CrRh₂Ni₅ [#55], neutral Rh-on-Ni antisite (site 1 of 3), 32 atoms/cell by HSEsol -> density of states within about 0.4 eV of the Fermi level 0.803 states/eV per atom
Ba3Cr2O8 [R-3m], Fe substituting for Cr, 1 in 4 by r²SCAN -> density of states within about 0.4 eV of the Fermi level 0.320 states/eV per atom, spin polarisation near the Fermi level 99.86 %, net spin moment of the cell 6.001 μB, largest spin moment on one atom 2.932 μB